Relaxed structures from a DFT study of these cases:
- interstitial He in Ta (Im-3m)
- a neutral Ta vacancy in Ta (Im-3m)
- He trapped at a vacancy in Ta (Im-3m)
- He migration by the interstitial mechanism in Ta (Im-3m)

They can include metastable forms, forms that only their symmetry keeps from distorting, and reference structures, such as a clean host or a free molecule. Many lattices were held, and may come from another functional. Learned potentials proposed many of the starting structures, and made any amorphous part.

A supercell (1 He and 108 Ta atoms), relaxed in r2SCAN:
109
Lattice="9.9226 -9.9226 0 9.9226 0 -9.9226 9.9226 0 9.9226" pbc="T T T"
Ta 13.231 -3.31 -9.919
Ta 14.886 -4.959 -8.271
Ta 11.574 -1.656 -8.263
Ta 18.046 -8.269 -8.179
Ta 16.519 -6.608 -6.589
Ta 19.845 -6.603 -6.576
Ta 9.922 -3.301 -6.618
Ta 13.229 -3.307 -6.619
Ta 6.596 -0.008 -6.589
Ta 9.923 -0.013 -6.575
Ta 13.249 -0.008 -6.588
Ta 11.573 -4.958 -4.971
Ta 14.884 -4.96 -4.96
Ta 18.192 -4.96 -4.954
Ta 8.27 -1.655 -4.953
Ta 11.575 -1.656 -4.953
Ta 14.884 -1.656 -4.96
Ta 14.873 -8.269 -4.948
Ta 18.19 -8.269 -4.939
Ta 21.5 -8.269 -4.939
Ta 13.229 -6.615 -3.316
Ta 16.533 -6.617 -3.298
Ta 19.845 -6.616 -3.292
Ta 23.157 -6.616 -3.297
Ta 9.922 -3.297 -3.319
Ta 13.234 -3.306 -3.308
Ta 16.534 -3.311 -3.308
Ta 6.61 0.001 -3.298
Ta 9.922 0 -3.292
Ta 13.235 0.001 -3.297
Ta 11.585 -8.269 -1.691
Ta 8.26 -4.94 -1.679
Ta 11.585 -4.94 -1.678
Ta 18.182 -1.676 -1.679
Ta 14.873 -8.269 -1.65
Ta 18.186 -8.269 -1.647
Ta 21.504 -8.269 -1.647
Ta 24.817 -8.269 -1.65
Ta 14.878 -4.963 -1.648
Ta 18.19 -4.968 -1.648
Ta 21.5 -4.968 -1.648
Ta 4.955 -1.653 -1.648
Ta 14.889 -1.653 -1.648
Ta 8.267 -1.648 -1.648
Ta 11.578 -1.648 -1.648
Ta 9.922 -6.469 -0.094
Ta 19.845 -0.147 -0.096
Ta 13.227 -9.921 -0.003
Ta 26.463 -9.922 -0.003
Ta 13.228 -6.617 -0.003
Ta 16.532 -6.615 0.002
Ta 19.845 -6.609 0.001
Ta 23.158 -6.615 0.002
Ta 6.613 -3.306 0.004
Ta 9.922 -3.304 -0.007
Ta 13.231 -3.306 0.004
Ta 16.536 -3.31 0.004
Ta 19.845 -3.311 -0.007
Ta 6.609 0 0.002
Ta 9.922 -0.006 0.001
Ta 13.236 0 0.002
He 9.924 -8.271 0.837
Ta 11.723 -8.269 1.744
Ta 14.878 -8.269 1.66
Ta 18.188 -8.269 1.653
Ta 21.503 -8.269 1.653
Ta 24.812 -8.269 1.661
Ta 8.271 -4.96 1.66
Ta 11.574 -4.96 1.66
Ta 14.882 -4.959 1.651
Ta 18.189 -4.962 1.652
Ta 21.501 -4.963 1.652
Ta 4.959 -1.657 1.651
Ta 8.267 -1.653 1.652
Ta 11.578 -1.653 1.652
Ta 14.886 -1.657 1.651
Ta 18.194 -1.656 1.66
Ta 13.249 -6.608 3.334
Ta 16.539 -6.614 3.303
Ta 19.845 -6.615 3.3
Ta 23.151 -6.614 3.303
Ta 6.616 -3.309 3.303
Ta 9.922 -3.315 3.305
Ta 13.229 -3.309 3.303
Ta 16.538 -3.306 3.303
Ta 6.617 -0.002 3.303
Ta 9.922 -0.001 3.3
Ta 13.228 -0.002 3.303
Ta 18.189 -8.269 4.948
Ta 21.5 -8.269 4.947
Ta 14.895 -8.269 4.975
Ta 11.575 -4.96 4.969
Ta 14.884 -4.96 4.963
Ta 18.194 -4.958 4.952
Ta 8.272 -1.658 4.951
Ta 11.573 -1.657 4.951
Ta 14.883 -1.656 4.963
Ta 16.538 -6.615 6.607
Ta 19.845 -6.611 6.595
Ta 9.922 -3.32 6.604
Ta 13.234 -3.31 6.614
Ta 16.534 -3.305 6.614
Ta 6.615 -0.001 6.607
Ta 9.922 -0.004 6.595
Ta 13.229 0 6.607
Ta 18.183 -8.269 8.232
Ta 11.585 -1.676 8.243
Ta 14.889 -4.963 8.275
Ta 16.54 -6.617 9.92

A supercell (1 He and 107 Ta atoms), relaxed in r2SCAN:
108
Lattice="9.9226 -9.9226 0 9.9226 0 -9.9226 9.9226 0 9.9226" pbc="T T T"
Ta 18.173 -8.284 -8.285
Ta 14.886 -4.959 -8.279
Ta 11.555 -1.68 -8.284
Ta 13.232 -6.613 -6.613
Ta 16.54 -6.611 -6.611
Ta 19.838 -6.646 -6.647
Ta 9.92 -3.295 -6.623
Ta 13.232 -3.306 -6.612
Ta 6.631 0 -6.626
Ta 13.194 -0.007 -6.649
Ta 9.898 -0.025 -6.513
Ta 14.886 -8.279 -4.96
Ta 18.176 -8.254 -4.956
Ta 21.5 -8.268 -4.969
Ta 11.566 -4.959 -4.959
Ta 14.893 -4.952 -4.952
Ta 18.208 -4.952 -4.953
Ta 8.249 -1.673 -4.962
Ta 11.591 -1.669 -4.957
Ta 14.891 -1.636 -4.953
Ta 9.92 -6.623 -3.295
Ta 13.232 -6.611 -3.306
Ta 16.541 -6.604 -3.302
Ta 19.845 -6.617 -3.3
Ta 9.92 -3.302 -3.302
Ta 13.241 -3.302 -3.303
Ta 16.567 -3.279 -3.279
Ta 3.295 -0.001 -3.295
Ta 6.615 -0.001 -3.306
Ta 9.921 -0.002 -3.304
Ta 13.232 -0.001 -3.302
Ta 11.555 -8.284 -1.68
Ta 14.881 -8.253 -1.67
Ta 21.499 -8.272 -1.651
Ta 24.813 -8.255 -1.665
Ta 8.249 -4.961 -1.673
Ta 11.591 -4.956 -1.669
Ta 21.512 -4.962 -1.664
Ta 18.189 -4.948 -1.654
Ta 4.957 -1.675 -1.675
Ta 14.902 -1.657 -1.657
Ta 18.191 -8.273 -1.65
Ta 14.891 -4.953 -1.636
Ta 8.271 -1.646 -1.646
Ta 11.577 -1.649 -1.649
Ta 18.287 -1.562 -1.562
Ta 19.846 -9.921 0.002
Ta 26.398 -9.91 0.013
Ta 6.631 -6.626 -0.001
Ta 13.194 -6.649 -0.007
Ta 16.538 -6.614 0
Ta 19.844 -6.62 0.001
Ta 23.152 -6.62 0
Ta 9.899 -6.513 -0.025
Ta 19.859 -3.378 0.013
Ta 3.295 -3.295 -0.001
Ta 6.615 -3.306 -0.001
Ta 9.921 -3.303 -0.002
Ta 13.232 -3.302 -0.001
Ta 16.565 -3.281 0.009
Ta 3.403 -0.025 -0.025
Ta 6.604 -0.001 -0.001
Ta 13.237 0.001 0
He 10.344 -9.51 0.414
Ta 11.51 -8.332 1.591
Ta 14.874 -4.969 1.636
Ta 8.268 -1.649 1.649
Ta 18.227 -1.623 1.622
Ta 14.867 -8.265 1.658
Ta 18.186 -8.272 1.651
Ta 21.5 -8.269 1.653
Ta 24.816 -8.255 1.667
Ta 8.254 -4.956 1.668
Ta 11.577 -4.969 1.655
Ta 18.179 -4.962 1.665
Ta 21.512 -4.96 1.667
Ta 4.959 -1.67 1.67
Ta 11.577 -1.651 1.651
Ta 14.891 -1.665 1.667
Ta 19.844 -9.921 3.302
Ta 13.21 -6.631 3.291
Ta 16.523 -6.621 3.301
Ta 19.844 -6.62 3.302
Ta 6.619 -3.302 3.318
Ta 9.922 -3.3 3.306
Ta 13.224 -3.319 3.301
Ta 16.537 -3.308 3.296
Ta 6.615 0 3.308
Ta 13.229 0 3.303
Ta 14.874 -8.287 4.953
Ta 18.179 -8.257 4.96
Ta 21.512 -8.256 4.963
Ta 11.558 -4.968 4.955
Ta 14.875 -4.97 4.952
Ta 18.196 -4.965 4.957
Ta 8.267 -1.653 4.974
Ta 11.589 -1.664 4.96
Ta 14.88 -1.646 4.956
Ta 19.859 -9.91 6.544
Ta 16.566 -9.914 6.642
Ta 13.224 -6.621 6.604
Ta 16.537 -6.626 6.614
Ta 9.93 -3.281 6.641
Ta 13.22 -3.309 6.614
Ta 16.532 -3.313 6.609
Ta 18.228 -8.301 8.3
Ta 14.88 -4.966 8.276
Ta 11.544 -1.627 8.295

A supercell (1 He and 107 Ta atoms), relaxed in r2SCAN:
108
Lattice="9.9226 -9.9226 0 9.9226 0 -9.9226 9.9226 0 9.9226" pbc="T T T"
Ta 16.556 -6.636 -9.919
Ta 13.204 -3.286 -9.919
Ta 18.217 -8.294 -8.291
Ta 14.88 -4.961 -8.28
Ta 11.544 -1.629 -8.29
Ta 13.228 -6.613 -6.61
Ta 16.542 -6.622 -6.619
Ta 19.841 -6.634 -6.631
Ta 9.919 -3.288 -6.631
Ta 13.218 -3.3 -6.619
Ta 16.532 -3.308 -6.61
Ta 6.634 0.001 -6.632
Ta 13.204 0.001 -6.632
Ta 9.919 0 -6.525
Ta 14.88 -8.283 -4.958
Ta 18.175 -8.257 -4.959
Ta 21.507 -8.257 -4.959
Ta 11.559 -4.961 -4.958
Ta 14.88 -4.961 -4.958
Ta 18.201 -4.961 -4.958
Ta 8.253 -1.664 -4.959
Ta 11.584 -1.664 -4.959
Ta 14.88 -1.638 -4.958
Ta 9.918 -6.634 -3.284
Ta 13.217 -6.622 -3.296
Ta 16.532 -6.613 -3.305
Ta 19.841 -6.619 -3.299
Ta 23.15 -6.613 -3.305
Ta 9.918 -3.302 -3.299
Ta 13.228 -3.308 -3.305
Ta 16.542 -3.3 -3.296
Ta 19.841 -3.288 -3.284
Ta 3.281 0 -3.283
Ta 6.61 0.001 -3.301
Ta 9.918 0.001 -3.301
Ta 13.227 0.001 -3.301
Ta 16.556 0.001 -3.283
Ta 14.872 -8.255 -1.664
Ta 24.81 -8.255 -1.664
Ta 8.253 -4.962 -1.661
Ta 11.584 -4.962 -1.661
Ta 18.175 -4.96 -1.661
Ta 21.507 -4.96 -1.661
Ta 4.95 -1.667 -1.664
Ta 14.887 -1.667 -1.664
Ta 11.542 -8.294 -1.625
Ta 18.186 -8.271 -1.647
Ta 21.496 -8.271 -1.647
Ta 14.88 -4.961 -1.635
Ta 8.264 -1.65 -1.647
Ta 11.573 -1.65 -1.647
Ta 18.216 -1.628 -1.626
Ta 13.204 -6.635 0.004
Ta 16.533 -6.617 0.004
Ta 19.841 -6.618 0.004
Ta 23.149 -6.617 0.004
Ta 9.918 -6.53 0.004
Ta 19.841 -3.394 0.004
Ta 6.611 -3.305 0.003
Ta 9.918 -3.304 0.004
Ta 13.226 -3.305 0.004
Ta 16.556 -3.286 0.004
Ta 3.385 0 0.003
Ta 6.601 0.001 0.004
Ta 9.918 0 0.004
Ta 13.236 0.001 0.004
Ta 16.453 0 0.003
He 19.841 -0.01 0.009
Ta 11.542 -8.294 1.631
Ta 14.88 -4.961 1.643
Ta 18.217 -1.628 1.632
Ta 14.872 -8.255 1.671
Ta 18.186 -8.271 1.654
Ta 21.496 -8.271 1.654
Ta 24.81 -8.255 1.671
Ta 8.253 -4.962 1.668
Ta 11.584 -4.962 1.668
Ta 18.175 -4.96 1.669
Ta 21.507 -4.96 1.669
Ta 4.95 -1.667 1.671
Ta 8.263 -1.65 1.654
Ta 11.574 -1.65 1.654
Ta 14.887 -1.667 1.671
Ta 13.217 -6.622 3.303
Ta 16.532 -6.613 3.313
Ta 19.841 -6.62 3.307
Ta 9.918 -3.302 3.306
Ta 13.228 -3.308 3.312
Ta 16.542 -3.299 3.303
Ta 6.611 0.001 3.309
Ta 9.919 0.001 3.308
Ta 13.227 0 3.309
Ta 14.88 -8.283 4.965
Ta 18.176 -8.257 4.966
Ta 21.507 -8.257 4.966
Ta 11.558 -4.961 4.965
Ta 14.88 -4.961 4.965
Ta 18.201 -4.961 4.965
Ta 8.253 -1.664 4.966
Ta 11.584 -1.664 4.966
Ta 14.88 -1.638 4.965
Ta 9.919 0 6.533
Ta 16.542 -6.622 6.626
Ta 13.217 -3.299 6.626
Ta 16.532 -3.308 6.617
Ta 18.218 -8.295 8.299
Ta 14.88 -4.961 8.287
Ta 11.543 -1.628 8.297
